Computed values

Calculations on the reaction O-H* + MoO2Cl2 → O-MoO2Cl* + HCl at a full inhibitor layer of CF3COOH (bound by CF3COOH + OH* → C2O2F3* + H2O; 3.4 per nm²), less one molecule per cell, on amorphous SiO2 with 4.1 OH per nm² (1.45 nm² cell) with r²SCAN+rVV10 (remark: not checked against measurements; one patch of a glass that a learned potential made; the slab has a lower form) yield an apparent activation energy relative to the separated reactants of 0.26 eV, a reaction barrier from the adsorbed state of 0.99 eV, a final-state energy with products adsorbed, relative to reactants at infinite separation of -0.28 eV and an overall reaction energy, separated reactants to separated products of 0.10 eV.
With r²SCAN+rVV10, we obtain for the reaction O-[C3H9Si]* + Hf(NMe2)4 → O-Hf(NMe2)3* + [C3H9Si]NMe2 (Hf(NMe2)4 = tetrakis(dimethylamido)hafnium) at a full inhibitor layer of (diethylamino)trimethylsilane (bound by SiMe3(NEt2) + H* → SiC3H9* + C4H11N; 2.5 per nm²), less one molecule per cell, on amorphous HfO2 surface with an OH density of 6.7 nm⁻² (1.19 nm² cell) (remark: not checked against measurements; an unconfirmed saddle; one patch of a glass that a learned potential made; other bonds change too) an apparent activation energy relative to the separated reactants of 0.28 eV and a reaction barrier from the adsorbed state of 1.32 eV.
Calculations on the reaction Ru(tmm)(CO)3 → Ru(tmm)(CO)2* + CO* (Ru(tmm)(CO)3 = tricarbonyl(trimethylenemethane)ruthenium) at a full inhibitor layer of acetic acid (bound by AcOH → C2H3O2* + ½ H2; 7.6 per nm²), less one molecule per cell, on pristine Ru(0001) (1.57 nm² cell) with optB88-vdW//r²SCAN+rVV10 (remark: not checked against measurements; from a constrained structure, not a true saddle; the inhibitors move aside, over an unknown barrier) yield an apparent activation energy relative to the separated reactants of 2.69 eV, a reaction barrier from the adsorbed state of 3.28 eV and a ΔETS, inhibited minus uninhibited surface, each at its best site of 5.84 eV.
With rev-vdW-DF2//r²SCAN+rVV10, we obtain for the reaction MoCl5 → MoCl4* + Cl* at a full inhibitor layer of iodoethane (bound by EtI → C2H4* + I* + ½ H2; 2.7 per nm²), less one molecule per cell, on pristine W(110) (1.48 nm² cell) (remark: not checked against measurements; an unconfirmed saddle; the inhibitors move aside, over an unknown barrier; the reference layer relaxed to a lower form) an apparent activation energy relative to the separated reactants of -5.13 eV, a reaction barrier from the adsorbed state of 0.26 eV and a ΔETS, inhibited minus uninhibited surface, each at its best site of 1.00 eV.
With r²SCAN+rVV10, we obtain for the reaction O-H* + SiH3Cl → O-SiH2Cl* + H2 on amorphous Al2O3 surface with an OH density of 7.2 nm⁻² (1.11 nm² cell) (remark: this method missed its lab check on barriers; a higher saddle may lie on the way; one patch of a glass that a learned potential made; other bonds change too; the slab has a lower form) an apparent activation energy relative to the separated reactants of 0.02 eV.
With r²SCAN+rVV10, we obtain for the reaction [C6H5S]* + RuO4 → [C6H5S]ORuO3* at a full inhibitor layer of benzenethiol (bound by PhSH → C6H5S* + ½ H2; 5.4 per nm²), less one molecule per cell, on pristine Cu(111) (1.48 nm² cell) (remark: not checked against measurements; the top may be a constrained point on the way into the layer) an apparent activation energy relative to the separated reactants of -0.26 eV.
With rev-vdW-DF2//r²SCAN+rVV10, we obtain for the reaction MoCl5 → MoCl4* + Cl* at a full inhibitor layer of acetylacetone (enol) (bound by Hacac → C5H7O2* + ½ H2; 3.3 per nm²), less one molecule per cell, on pristine Mo(110) (1.54 nm² cell) (remark: not checked against measurements; an unconfirmed saddle) an apparent activation energy relative to the separated reactants of -2.55 eV and a reaction barrier from the adsorbed state of 0.37 eV.
With r²SCAN+rVV10, we obtain for the reaction O-H* + HfCl4 → O-HfCl3* + HCl (first ligand exchange) on monoclinic ZrO2(-111) ALD starting surface with 4.5 bridging hydroxyls (OH) per nm² (1.33 nm² cell) (remark: this method missed its lab check on barriers) a TS energy vs. separated reactants of -2.29 eV, a barrier for the back reaction out of an intermediate of 1.01 eV and an overall kinetic barrier for reaction and desorption (largest cumulative climb between any state and a later one) of 1.33 eV.
Calculations on the reaction Ru(tmm)(CO)3 → Ru(tmm)(CO)2* + CO* (Ru(tmm)(CO)3 = tricarbonyl(trimethylenemethane)ruthenium) at a full inhibitor layer of 1,2,4-triazole (bound by triazole → C2H2N3* + ½ H2; 5.6 per nm²), less one molecule per cell, on bare TiN(100) (1.78 nm² cell) with rev-vdW-DF2//r²SCAN+rVV10 (remark: not checked against measurements; a higher saddle may lie on the way; an unconfirmed saddle; its electronic state is in doubt) yield an apparent activation energy relative to the separated reactants of 1.16 eV, a reaction barrier from the adsorbed state of 1.87 eV and a ΔETS, inhibited minus uninhibited surface, each at its best site of 1.46 eV.
Calculations on the reaction O-H* + Ru(EtCp)2 → O-Ru(EtCp)* + EtCpH (Ru(EtCp)2 = bis(ethylcyclopentadienyl)ruthenium) at a full inhibitor layer of acetic acid (bound by AcOH + OH* → C2H3O2* + H2O; 4.1 per nm²), less one molecule per cell, on amorphous TiO2 with 4.1 OH per nm² (1.46 nm² cell) with optB88-vdW//r²SCAN+rVV10 (remark: not checked against measurements; an unconfirmed saddle; one patch of a glass that a learned potential made) yield an apparent activation energy relative to the separated reactants of 0.71 eV, a reaction barrier from the adsorbed state of 2.10 eV and a ΔETS, inhibited minus uninhibited surface, each at its best site of 0.68 eV.
Calculations on the reaction Al-O + H2O → Al-OH + H-O of one molecule with one Al-O bond in amorphous MgAl2O4 (at one 1.78 Å bond picked as typical, with the attacked Al bonded to 4 O, and the leaving O to 3 Al at angles of 112° and 117° to the bond) with r²SCAN+rVV10 (remark: barely checked against measurements; a learned potential made the glass; other bonds change too; probably about 0.2 eV too low, to judge by coupled cluster on molecules; the search is unsure in glasses with a metal; the attacked bond doesn't fully break; a higher saddle may lie on the way) yield a transition-state energy relative to the gas-phase molecule and pristine glass of 1.35 eV.
Calculations on the reaction N-H* + Hf(OtBu)4 → N-Hf(OtBu)3* + tBuOH (Hf(OtBu)4 = tetrakis(tert-butoxo)hafnium) at a full inhibitor layer of acetylacetone (enol) (bound by Hacac + NH2* → C5H7O2* + NH3; 3.4 per nm²), less one molecule per cell, on amorphous Si3N4 with 4.3 NH2 and 4.3 NH per nm² (1.16 nm² cell) with optB88-vdW//r²SCAN+rVV10 (remark: not checked against measurements; a higher saddle may lie on the way; its edge-sharing tetrahedra may be unusually reactive; one patch of a glass that a learned potential made; the slab has a lower form) yield an apparent activation energy relative to the separated reactants of 2.21 eV and a ΔETS, inhibited minus uninhibited surface, each at its best site of 3.33 eV.